DFT results

- low-cristobalite SiO2(101) (single-silanol coverage: 4.9 nm⁻²), band of the bend of OH bonded to Si (mixed with the Si-O stretch of OH bonded to Si; one mode per cell) at the reacting site before the step O-HfCl3* + MeOH → O-HfCl2(OMe)* + HCl (earlier: HfCl4 binds at O-H and loses Cl as HCl), cell area 1.6 nm²: r²SCAN+rVV10 (remark: not checked against measurements) absolute IR intensity A per cell (E-field perpendicular to the surface) 49 km/mol